First-principles data

The etch step HCl(g) → Cl (on 1 Mg) + H (on 1 O) (HCl splitting its H-Cl bond, starting over Mg and O) on bare (100) surface of MgO (1.41 nm² cell) was studied in RPBE//r²SCAN+rVV10 (remark: not checked against measurements), where its reaction energy from separated reactants to product equals -0.79 eV. An In atom (with a share of the trapped electrons; neighbours O at 2.13, 2.14, 2.25 and 2.31 Å; nearest metal In at 3.00 Å; 4.82 Å from the defect) at an O vacancy holding one H (charge -1; as H on metal; the missing O was bonded to 2 In and 2 Zn; nearest metals Zn at 1.9 Å, Zn at 2.0 Å, In at 2.2 Å, In at 2.4 Å and Zn at 3.3 Å) in amorphous In-Zn-O with In:Zn = 1:2 was studied in LAK on r²SCAN geometries (remark: such values missed their lab check, which had only other elements; a learned potential made the glass; it may ionize in a larger cell; metals trap two of the electrons, and in HSE06 such forms are almost never as stable as charge +1), where its ¹¹⁵In nuclear quadrupole coupling constant (C_Q) equals 255 MHz and its EFG tensor asymmetry equals 0.51. solid Ga(py)I3 (molecular crystal, space group P-1, 2 formula units per primitive cell) was studied in r²SCAN-D4//rev-vdW-DF2 (remark: the same calculation in rev-vdW-DF2 missed its lab check on differences between like compounds; melting and decomposition are ignored; this method overstates metal-organics' vapor pressures, on average over tenfold; a very soft mode may overstate the entropy and pressure), where its common logarithm of the equilibrium vapor pressure in Pa at 25 °C equals -2.5, its common logarithm of the equilibrium vapor pressure in Pa at 125 °C equals 2.1, its common logarithm of the equilibrium vapor pressure in Pa at 175 °C equals 3.6, its common logarithm of the equilibrium vapor pressure in Pa at 225 °C equals 4.7 and its equilibrium sublimation temperature at p = 1 Torr equals 400 K. HfCl4 adsorbed on a full inhibitor layer of aniline (bound by aniline → C6H6N* + H*; 4.5 per nm²), less one molecule per cell, on bare C54 TiSi2(001) surface (1.57 nm² cell) was studied in transition-state theory on rev-vdW-DF2//r²SCAN+rVV10 (remark: not checked against measurements; the slab has a lower form; with estimated vibrations), where its log10 of the rate coefficient for molecular desorption in s⁻¹ at 150 °C equals 12.2. the first intermediate in the aqueous cleavage of the Si-O bond of Si(OH)2(O⁻)-OSiH3 (a cluster model of SiO2 in an alkali) by acid hydrolysis with H3O⁺ (3 further explicit waters, etchant at 1 mol/L, associative path; at this point: adduct) was studied in ωB97M-V/SMD//B3LYP-D4, where its Wiberg bond index of the Si–O bond to the leaving group equals 0.62, its IAO charge on the central Si atom equals 1.88 e and its q_IAO(leaving O) equals -1.04 e. Within RPBE on rescaled r²SCAN geometries, RuSi in Pm-3m (remark: not checked against measurements) is found to have a ballistic conductance per cross-sectional area of the bulk crystal for [001] transport at 300 K of 0.444 ×10¹⁵ S/m². RhCl(CO)2* → Rh(CO)2* + Cl* on Rh(111) with 3.0 × 10¹⁴ Cl atoms/cm² present beforehand (1.01 nm² cell) was studied in RPBE//rev-vdW-DF2, where its intrinsic activation energy of the surface step, from the adsorbed reactant equals 0.42 eV, its energy of the activated complex relative to the reactant in the gas phase equals -1.23 eV and its E_TS(covered) − E_TS(clean), both relative to the gas phase equals 0.50 eV. Within TASK on r²SCAN geometries, the R3m phase of InGaZnO4 with hafnium impurities occupying 4% of the gallium lattice sites (4.9×10²⁰ per cm³) (crystal with Ga and Zn in separate layers, periodic array of neutral dopants, at the undoped r2SCAN lattice, no spin-orbit coupling) (remark: the same calculation in HSE06 missed its lab check) is found to have a Fermi level relative to the valence band maximum of 3.390 eV, a shift of the absorption edge to higher energy of 0.728 eV, an optical (conductivity) effective mass of electrons of 0.373 m_0 and an unscreened plasma energy ħω_p of 1.35 eV.